Calculated properties

Formula & Symmetry & System & Method & Remark & Result & lab value \\
\hline
H$_{5}$RhSr$_{2}$ & I4mm & - & DFT-LDA & - & calculated bandgap 0.53 eV & - \\
Ba6SSe5 & C2/m & I substituting for Se (site 2 of 3), 1 in 15 & r2SCAN meta-GGA & - & calculated widest gap in the density of states around E$_{F}$ 2.377 eV; calculated highest occupied to lowest unoccupied eigenvalue gap 0.000 eV & - \\
(110) GaIn$_{2}$Mg surface & I$\bar{4}$m2 & 4.4 Å film & r2SCAN meta-GGA & doubtful & DOS near E$_{F}$ (about ±0.2 eV) 0.462 states/eV per atom & - \\
CrMoCN & P3m1 & (11-20) surface, 7.0 Å film & DFT-LDA & - & calculated bandgap 0.00 eV & - \\
Al$_{4}$B$_{3}$GaN$_{8}$ & Cm & V$_\text{N}^{×}$ defect (site 2 of 8), 32-atom cell & DFT (PBEsol) & - & net spin magnetisation per cell 1 μB; max. atomic spin moment m$_{s}$ 0.110 μB & - \\
GeKLaSe$_{4}$ & P2$_{1}$ & Ge$_\text{Se}^{×}$ defect (site 1 of 4), 28-atom cell & AM05 & - & net spin magnetisation per cell 1.999 μB; max. atomic spin moment m$_{s}$ 0.531 μB & - \\
galena (PbS) & Fm$\bar{3}$m & As$_\text{Pb}$ defect, 1 in 16 & HSE06 hybrid DFT & doubtful: it includes the strain energy of another functional's geometry & substitution energy E$_{sub}$ 2.06 eV & - \\
Au$_{4}$BiPd$_{5}$ & P4/mmm & - & r2SCAN+SOC & doubtful: it includes the strain energy of another functional's geometry & E$_{f}$ -0.10 eV/atom & - \\
Br$_{3}$Cl$_{2}$Cs$_{2}$In & Cm & - & TPSS & doubtful: it includes the strain energy of another functional's geometry & alloy formation enthalpy from the I4mm parent compounds Cs$_{2}$InCl$_{5}$ and Cs$_{2}$InBr$_{5}$ 1.812 meV per atom & - \\
AlIn$_{2}$Te$_{4}$ & I$\bar{4}$2m & Zn$_\text{In}$ defect, 1 in 8 & DFT-LDA & - & substitution energy E$_{sub}$ -0.71 eV & - \\
K2CuBr3 & Pnma & Se substituting for Br (site 1 of 3), 1 in 24 & r2SCAN meta-GGA & - & net spin magnetisation per cell 1 μB; max. atomic spin moment m$_{s}$ 0.257 μB & - \\
scheelite-type BaMoO$_{4}$ & I4$_{1}$/a & Pb$_\text{Mo}$ defect, 1 in 4 & evGW@r2SCAN & doubtful & calculated widest gap in the density of states around E$_{F}$ 3.841 eV & undoped BaMoO4 (scheelite, I41/a): optical gap 4.47 eV (powder, ball-milled 30 min at 850 rpm, crystallite size 27 nm, UV-Vis absorption) \\